Simulation summary

formula; space group; case; theory; remark; result; experiment
Sr2Bi2O7; C2/m; -; HSE06; -; computed minimum vertical band gap 2.911 eV; -
ordered Mg₀.₅Zn₀.₅GeO₂; Pmm2, No. 25; -; MGGAC; -; computed minimum vertical band gap 0.869 eV; -
LuHI₂; P6₃/mmc, No. 194; ε_[112̄0] = -0.8%, uniaxial; ωB97X; -; computed minimum vertical band gap 8.578 eV; -
SnO₂ (tin dioxide); Fd3̄m, No. 227; +4.5% shear, axes [110] and [001]; GW (G₀W₀@PBE); -; computed minimum vertical band gap 3.443 eV; unstrained SnO2 (rutile, P42/mnm): band gap = 3.5 eV
La₄SnPbO₁₀; P2/m, No. 10; ε_[010] = +1.5%, uniaxial; B3LYP; -; computed minimum vertical band gap 3.049 eV; -
ordered Na₀.₈Li₀.₂I; R3̄m, No. 166; (112̄0)-plane biaxial strain: +2%, cell clamped out of plane; BLYP; -; computed minimum vertical band gap 3.833 eV; -
ordered Ga₀.₄Al₀.₆As₀.₂Sb₀.₈; Cm, No. 8; ε_[010] = -1%, uniaxial; HSE06; -; "computed minimum vertical band gap 1.124 eV; E_strain 0.771 meV/atom; uniaxial stress (tension positive) -0.931 GPa"; -
PbSnTeSe; Pmm2, No. 25; ε_[100] = -1%, uniaxial; CAM-B3LYP; doubtful; computed minimum vertical band gap 2.816 eV; -